Calculated properties

InGa<sub>3</sub>Se<sub>4</sub>, neutral V<sub>Ga</sub> (site 1 of 3) in a sheet, 32-atom cell; r²SCAN; height difference Δz between the highest and lowest atoms 5.075 angstrom; average outward displacement of the defect's nearest neighbors -0.553 angstrom; maximum host-atom displacement 1.192 angstrom
TaMoReS<sub>6</sub>, neutral Mo<sub>S</sub> (next to 1 Re and 2 Ta) in a sheet, 27-atom cell; r²SCAN; height difference Δz between the highest and lowest atoms 3.573 angstrom; average outward displacement of the defect's nearest neighbors 0.022 angstrom; maximum host-atom displacement 0.106 angstrom
V<sub>2</sub>CdBr<sub>6</sub>, neutral v<sub>Br</sub> (next to 3 V) in a sheet, 27-atom cell; r²SCAN (remark: not the ground state); height difference Δz between the highest and lowest atoms 3.117 angstrom; average outward displacement of the defect's nearest neighbors -0.006 angstrom; maximum host-atom displacement 0.092 angstrom
14H-PbI2 [P3m1], sheet, 4 layers; r2SCAN+rVV10 (remark: doubtful); height difference Δz between the highest and lowest atoms 24.82 angstrom; average interlayer distance d 7.020 angstrom
Sc<sub>2</sub>CF<sub>2</sub>, neutral V<sub>Sc</sub> in a sheet, 35-atom cell; PBEsol; height difference Δz between the highest and lowest atoms 4.937 angstrom; average outward displacement of the defect's nearest neighbors 0.250 angstrom; maximum host-atom displacement 0.430 angstrom
HfZrS<sub>4</sub>, neutral V<sub>Hf</sub> in a sheet, 24-atom cell; r²SCAN; height difference Δz between the highest and lowest atoms 3.794 angstrom; average outward displacement of the defect's nearest neighbors -0.286 angstrom; maximum host-atom displacement 0.763 angstrom
Ni2SeS3, neutral Se vacancy in a sheet, 36-atom cell; HSE06; height difference Δz between the highest and lowest atoms 2.734 angstrom; average outward displacement of the defect's nearest neighbors 0.015 angstrom; maximum host-atom displacement 0.082 angstrom
Zr<sub>4</sub>SnSe<sub>10</sub>, neutral V<sub>Se</sub> (site 4 of 5) in a sheet, 30-atom cell; r²SCAN; height difference Δz between the highest and lowest atoms 3.800 angstrom; average outward displacement of the defect's nearest neighbors 0.167 angstrom; maximum host-atom displacement 0.442 angstrom
ZnIn<sub>2</sub>S<sub>4</sub>, neutral V<sub>Zn</sub> in a sheet, 28-atom cell; PBEsol; height difference Δz between the highest and lowest atoms 9.522 angstrom; average outward displacement of the defect's nearest neighbors 0.143 angstrom; maximum host-atom displacement 0.165 angstrom
BaTiF<sub>6</sub>, (11-20)-oriented slab, about 7 Å thick, with H for the outermost F; PBEsol; height difference Δz between the highest and lowest atoms 5.761 angstrom; d<sub>NN</sub> between a substituted site and the rest of the film 1.759 angstrom
TaS<sub>2</sub>H [R3m], freestanding sheet, 2 layers; HSE06+D3; height difference Δz between the highest and lowest atoms 9.705 angstrom; average interlayer distance d 6.466 angstrom
InSbSe3, neutral Sb vacancy in a sheet, 20-atom cell; PBEsol; height difference Δz between the highest and lowest atoms 6.938 angstrom; average outward displacement of the defect's nearest neighbors -0.215 angstrom; maximum host-atom displacement 1.519 angstrom
ZrS<sub>2</sub>Br<sub>2</sub>, neutral V<sub>S</sub> (site 1 of 2) in a sheet, 30-atom cell; HSE06; height difference Δz between the highest and lowest atoms 3.973 angstrom; maximum host-atom displacement 1.038 angstrom
Pt3NiO8, neutral O vacancy (next to 1 Ni and 2 Pt) in a sheet, 36-atom cell; PBEsol; height difference Δz between the highest and lowest atoms 2.020 angstrom; average outward displacement of the defect's nearest neighbors -0.046 angstrom; maximum host-atom displacement 0.099 angstrom
PdCo<sub>2</sub>Ta<sub>4</sub>Se<sub>12</sub>, neutral V<sub>Se</sub> (site 6 of 6) in a sheet, 38-atom cell; PBEsol; height difference Δz between the highest and lowest atoms 4.909 angstrom; average outward displacement of the defect's nearest neighbors 0.028 angstrom; maximum host-atom displacement 0.332 angstrom
Ba<sub>2</sub>AuP, (110)-oriented slab, about 8 Å thick (on the ordered crystal's own axes), with Bi for the outermost P; PBEsol; height difference Δz between the highest and lowest atoms 6.024 angstrom; d<sub>NN</sub> between a substituted site and the rest of the film 3.415 angstrom
NiC<sub>4</sub>N<sub>2</sub>H<sub>8</sub>O<sub>4</sub> [C2/m], freestanding sheet, 1 layer; r2SCAN+rVV10; height difference Δz between the highest and lowest atoms 2.688 angstrom; a 5.338 angstrom; lattice parameter b 7.598 angstrom
Sb<sub>2</sub>Te<sub>5</sub>, neutral V<sub>Te</sub> (3-fold site) in a sheet, 35-atom cell; PBEsol; height difference Δz between the highest and lowest atoms 4.525 angstrom; average outward displacement of the defect's nearest neighbors -0.032 angstrom; maximum host-atom displacement 0.480 angstrom
SnWMoS<sub>6</sub>, neutral V<sub>S</sub> (next to 1 Mo and 2 Sn) in a sheet, 27-atom cell; r²SCAN; height difference Δz between the highest and lowest atoms 3.206 angstrom; average outward displacement of the defect's nearest neighbors 0.251 angstrom; maximum host-atom displacement 0.653 angstrom
GeSSe, As<sub>Se</sub> in a sheet, 5.56% As; r²SCAN; height difference Δz between the highest and lowest atoms 3.409 angstrom; average distance from the impurity site to the 2 nearest atoms 2.479 angstrom; areal strain based on area per atom 0.221 %
TiMo<sub>4</sub>S<sub>8</sub>Se<sub>2</sub>, neutral Ti<sub>Mo</sub> (site 2 of 4) in a sheet, 30-atom cell; r²SCAN; height difference Δz between the highest and lowest atoms 3.318 angstrom; average outward displacement of the defect's nearest neighbors 0.009 angstrom; maximum host-atom displacement 0.096 angstrom
CuAlTe<sub>2</sub>, neutral V<sub>Te</sub> (site 1 of 2) in a sheet, 36-atom cell; r²SCAN; height difference Δz between the highest and lowest atoms 3.478 angstrom; average outward displacement of the defect's nearest neighbors -0.199 angstrom; maximum host-atom displacement 0.865 angstrom
InGaSTe, neutral V<sub>Te</sub> in a sheet, 36-atom cell; HSE06; height difference Δz between the highest and lowest atoms 5.135 angstrom; average outward displacement of the defect's nearest neighbors -0.348 angstrom; maximum host-atom displacement 0.408 angstrom
NbSn<sub>2</sub>S<sub>6</sub>, neutral S<sub>Sn</sub> in a sheet, 27-atom cell; PBEsol; height difference Δz between the highest and lowest atoms 3.127 angstrom; average outward displacement of the defect's nearest neighbors 0.025 angstrom; maximum host-atom displacement 0.455 angstrom
InSe<sub>2</sub>, neutral V<sub>In</sub> in a sheet, 24-atom cell; r²SCAN; height difference Δz between the highest and lowest atoms 8.138 angstrom; average outward displacement of the defect's nearest neighbors -0.339 angstrom; maximum host-atom displacement 0.672 angstrom
Sn<sub>2</sub>PtS<sub>4</sub>Se<sub>2</sub>, neutral V<sub>Sn</sub> (next to 3 S and 3 Se) in a sheet, 27-atom cell; HSE06; height difference Δz between the highest and lowest atoms 3.271 angstrom; average outward displacement of the defect's nearest neighbors -0.339 angstrom; maximum host-atom displacement 2.120 angstrom
ZrSnS<sub>2</sub>Se<sub>2</sub>, Al<sub>Sn</sub> in a sheet, under -0.5% of biaxial strain in its plane, 25% Al; PBEsol; height difference Δz between the highest and lowest atoms 3.209 angstrom; average distance from the impurity site to the 6 nearest atoms 2.526 angstrom; areal strain based on area per atom 0.000 %
Na3H2I, (100) film, about 9 Å thick (on the ordered crystal's own axes), with Rb for the outermost Na; PBEsol; height difference Δz between the highest and lowest atoms 7.813 angstrom; d<sub>NN</sub> between a substituted site and the rest of the film 2.694 angstrom
Zr<sub>2</sub>TaSe<sub>6</sub>, neutral V<sub>Ta</sub> in a sheet, 36-atom cell; r²SCAN; height difference Δz between the highest and lowest atoms 3.255 angstrom; average outward displacement of the defect's nearest neighbors 0.148 angstrom; maximum host-atom displacement 0.164 angstrom
AsS<sub>2</sub>, neutral As<sub>S</sub> (next to 1 S) in a sheet, 30-atom cell; PBEsol; height difference Δz between the highest and lowest atoms 3.038 angstrom; maximum host-atom displacement 0.190 angstrom
ZrTiSnS6, neutral Sn vacancy in a sheet, 36-atom cell; PBEsol; height difference Δz between the highest and lowest atoms 3.982 angstrom; average outward displacement of the defect's nearest neighbors -0.319 angstrom; maximum host-atom displacement 0.857 angstrom
Hf<sub>2</sub>S<sub>3</sub>Se, neutral V<sub>Se</sub> (site 2 of 2) in a sheet, 36-atom cell; r²SCAN; height difference Δz between the highest and lowest atoms 3.190 angstrom; average outward displacement of the defect's nearest neighbors 0.357 angstrom; maximum host-atom displacement 0.372 angstrom